Calculated properties

Zr₇O₈N₄ (space group P1) by G0W0 from r2SCAN -> lowest direct Eg^QP (G0W0 from r2SCAN) 4.42 eV, difference between the direct and fundamental band gaps (G0W0 from r2SCAN) 0.08 eV
SrMo₂O₅ (space group C2/m) by DFT (r2SCAN) -> magnetic moment 0.00 μ_B/atom
DyMnSi (space group Cmcm) by DFT (r2SCAN) (remark: 4f moments left out) -> magnetic moment 0.00 μ_B/atom
SrMn₃S₄ (space group P3₁21) by DFT (r2SCAN) -> average volume per atom 23.1 A^3/atom
Mg5Se3S2 (space group Cmc21) by r2SCAN+rVV10 -> mass density 2.86 g cm⁻³, E_compound − E_competing phases 35 meV/atom, cohesive energy Ec 3.86 eV per atom
Mg₂Mn₂VO₅ (space group Immm) by r2SCAN+U -> G-modulus 97 GPa, Young's modulus E 244 GPa
ZnBe2Si3N6 (space group Cm) by DD-RSH-CAM with spin-orbit coupling -> theoretical DD-RSH-CAM minimum direct gap minus fundamental gap 0.50 eV
TlFeO₃ (space group R3c) by r2SCAN+U -> mass density 8.70 g cm⁻³, E_compound − E_competing phases 32 meV/atom
Cu₂Be₂GeO₅ (space group P2₁/m) by r2SCAN+rVV10 -> enthalpy of formation -1.88 eV per atom
AlNbO₄ (space group P2/c) by DFT (r2SCAN) -> average volume per atom 10.1 A^3/atom
ScAlZrSe₅ (space group Pnma) by r2SCAN+rVV10 -> mass density 4.40 g cm⁻³, E_compound − E_competing phases 45 meV/atom, cohesive energy Ec 4.91 eV per atom
ThScZrP₂ON (space group R3m) by hybrid DFT (HSE06) -> theoretical minimum direct band gap 1.86 eV
Cs₃MgInSn₃ (space group P2₁2₁2₁) by HSEsol -> magnetic moment 0.00 μ_B/atom
Ba₈Ca₄Ru₄Sb₁₃ (space group P-1) by DFT (r2SCAN) -> mass density 5.67 g cm⁻³, cohesive energy Ec 3.78 eV per atom, electronic density of states at the Fermi level N(EF) 0.373 per eV per atom
HfNb3Fe3RuAl16 (space group P4mm) by DFT (r2SCAN) (remark: the magnetic order is undecided) -> magnetic moment 0.25 μ_B/atom
AlHfF7 (space group P21/c) by r2SCAN+rVV10 -> magnetic moment 0.00 μ_B/atom